{"compound": "Th2CuAgAs2O2", "space_group": "P-4m2", "method": "MACE-MPA-0 (machine-learned potential)", "ΔH_mix relative to ThCuAsO (P4/nmm) and ThAgAsO (P4/nmm) [meV per atom]": 19.27}